According to HSE, MnVF₅ (C2/c) has a calculated least direct gap of 3.45 eV.

According to HSE, Ba₄Nb₂TcO₁₂ (R3m) has a calculated least direct gap of 1.60 eV.

At the HSE level, CuZnSi₂O₆ (C2/c) shows a calculated least direct gap of 4.04 eV.

According to HSE, Ra₂UO₄ (Pbam) has a calculated least direct gap of 1.53 eV.